DFT results

Calculations on a Bi2Te2S/PdS2 heterobilayer with HSE06 with a spin-orbit shift yield a theoretical bandgap of PdS2 of 2.214 eV and a theoretical bandgap of Bi2Te2S of 0.576 eV.

With DFT-r2SCAN, we obtain for ScZr2NiAu2Al3 (Amm2) an electric field gradient Vzz at Au of 11.2 ×10²¹ V/m², an EFG asymmetry (Au) of 0.84, a size of the Au NMR quadrupolar coupling CQ of 149 MHz and an Au NQR frequency ν_NQR (highest line) of 82.6 MHz.

With DFT-r2SCAN, we obtain for Pt2Cu5Ga (Pbam) an electric field gradient Vzz at Pt of -7.75 ×10²¹ V/m² and an EFG asymmetry (Pt) of 0.31.

With r2SCAN+rVV10, we obtain for Sr2CoIr (R3m) an electric field gradient Vzz at Ir of 2.69 ×10²¹ V/m² and an EFG asymmetry (Ir) of 0.00.

With DFT-r2SCAN, we obtain for Cu2AuZn (Pmm2) an electric field gradient Vzz at Au of 11.6 ×10²¹ V/m², an EFG asymmetry (Au) of 0.51, a size of the Au NMR quadrupolar coupling CQ of 154 MHz and an Au NQR frequency ν_NQR (highest line) of 80.2 MHz.

Calculations on Ca5Ge2Sb (I4/mcm) with DFT-r2SCAN yield a mean atoms-in-molecules (AIM) basin volume for Ca of 16.4 Å³, a mean atoms-in-molecules (AIM) basin volume for Ge of 39.6 Å³ and a mean atoms-in-molecules (AIM) basin volume for Sb of 56.8 Å³.

With r2SCAN with spin–orbit coupling, we obtain for Ca2MnN2 (C2/m) a magnetocrystalline anisotropy constant of 0.029 MJ/m³ and a magnetocrystalline anisotropy energy of 0.014 meV per magnetic atom.

With r2SCAN with spin–orbit coupling, we obtain for Y3CuGeS7 (P63) an intrinsic a-axis conductivity per unit relaxation time (σa/τ) at T = 900 K of 1.2e-05 ×10¹⁸ per Ω m s and an undoped electrical conductivity over relaxation time along the c axis at 900 K of 2.6e-05 ×10¹⁸ per Ω m s.